When Ca4Ga2N (calcium gallium nitride) (No. 141) is calculated with r2SCAN meta-GGA, the modulus of elasticity in shear is 35 GPa and the Young's modulus (Y) is 86 GPa.

When Ni5O8 (R-3m) is calculated with r²SCAN+U+rVV10, the modulus of elasticity in shear is 77 GPa and the Young's modulus (Y) is 193 GPa.

We ran r²SCAN+rVV10 on CdSbP (C2) and found that its modulus of elasticity in shear is 22 GPa and its Young's modulus (Y) is 55 GPa.

When CoNi3Ge4 (cobalt nickel germanide) (No. 6) is calculated with r2SCAN meta-GGA, the modulus of elasticity in shear is 74 GPa and the Young's modulus (Y) is 191 GPa.

When the Ta-W compound Ta5W3 (No. 123) is calculated with r2SCAN meta-GGA, the modulus of elasticity in shear is 64 GPa and the Young's modulus (Y) is 177 GPa.

We ran r2SCAN meta-GGA on Tl2SnSb (thallium tin antimonide) (No. 99) and found that its modulus of elasticity in shear is 14 GPa and its Young's modulus (Y) is 37 GPa.

When Pt3Se4 (R-3m) is calculated with r²SCAN+D4, the modulus of elasticity in shear is 34 GPa and the Young's modulus (Y) is 87 GPa.

When VSe2I2 (No. 12) is calculated with r2SCAN meta-GGA, the modulus of elasticity in shear is 8 GPa and the Young's modulus (Y) is 20 GPa.

When EuAl12O19 (europium aluminum oxide) (No. 186) is calculated with r2SCAN meta-GGA, the modulus of elasticity in shear is 125 GPa and the Young's modulus (Y) is 312 GPa.

When the Ba-Pd-Cd compound Ba3PdCd3 (No. 44) is calculated with DFT (PBEsol), the modulus of elasticity in shear is 10 GPa and the Young's modulus (Y) is 27 GPa.

When Sm8Pd7ZnSb16 (samarium palladium zinc antimonide) (No. 119) is calculated with r2SCAN meta-GGA, the modulus of elasticity in shear is 29 GPa and the Young's modulus (Y) is 78 GPa.

When NdSI (No. 166) is calculated with r²SCAN+rVV10, the modulus of elasticity in shear is 11 GPa and the Young's modulus (Y) is 29 GPa.

When Cu6SnO8 (copper tin oxide) (No. 225) is calculated with r2SCAN meta-GGA, the modulus of elasticity in shear is 41 GPa and the Young's modulus (Y) is 114 GPa.

When Ag3AsSe4 (P-43m) is calculated with r2SCAN meta-GGA, the modulus of elasticity in shear is 10 GPa and the Young's modulus (Y) is 29 GPa.

We ran r2SCAN meta-GGA on Li2Mn4N3 (lithium manganese nitride) (No. 14) and found that its modulus of elasticity in shear is 69 GPa and its Young's modulus (Y) is 168 GPa.

We ran r2SCAN meta-GGA on WRh3 (P63/mmc) and found that its modulus of elasticity in shear is 148 GPa and its Young's modulus (Y) is 383 GPa.

We ran r2SCAN meta-GGA on the Gd-Mg-Sn compound GdMg2Sn (No. 139) and found that its modulus of elasticity in shear is 20 GPa and its Young's modulus (Y) is 53 GPa.

When BaScO3 (Pm-3m) is calculated with r2SCAN meta-GGA, the modulus of elasticity in shear is 50 GPa and the Young's modulus (Y) is 133 GPa.

When Ti4CN (No. 74) is calculated with r2SCAN meta-GGA, the modulus of elasticity in shear is 58 GPa and the Young's modulus (Y) is 154 GPa.

We ran r2SCAN meta-GGA on the Mg-Ti-Ni compound Mg3TiNi2 (No. 227) and found that its modulus of elasticity in shear is 53 GPa and its Young's modulus (Y) is 133 GPa.

When Zn3GaO3N (P3m1) is calculated with r2SCAN meta-GGA, the modulus of elasticity in shear is 57 GPa and the Young's modulus (Y) is 152 GPa.

When Lu2RhAl4Si2 (lutetium rhodium aluminum silicide) (No. 139) is calculated with r2SCAN meta-GGA, the modulus of elasticity in shear is 65 GPa and the Young's modulus (Y) is 162 GPa.

We ran r2SCAN meta-GGA on Co3Se4 (C2/m) and found that its modulus of elasticity in shear is 50 GPa and its Young's modulus (Y) is 125 GPa.

When RuSi26C27 (No. 216) is calculated with r2SCAN meta-GGA, the modulus of elasticity in shear is 194 GPa and the Young's modulus (Y) is 452 GPa.